AgIn2AsS2 (I-4m2) was studied in r2SCAN+rVV10, where its energy above hull equals 54 meV/atom, its cohesive energy equals 3.41 eV/atom and its density equals 5.17 g/cm³.
Within r2SCAN+rVV10, AgSbO(SeO₃)₂ (Cmcm) is found to have an energy above hull of 0.0 meV/atom, a cohesive energy of 3.82 eV/atom, a density of 5.55 g/cm³ and a formation energy with spin-orbit coupling of -0.966 eV/atom.
Within r2SCAN+rVV10, W₂SeS₃ (P6̄m2) is found to have an energy above hull of 10 meV/atom, a cohesive energy of 5.62 eV/atom, a density of 8.03 g/cm³ and a formation energy with spin-orbit coupling of -0.807 eV/atom.
Ag₂HgSiS₄ (I4̄2m) was studied in r²SCAN, where its energy above hull equals 10 meV/atom, its cohesive energy equals 3.25 eV/atom, its density equals 5.30 g/cm³ and its formation energy with spin-orbit coupling equals -0.416 eV/atom.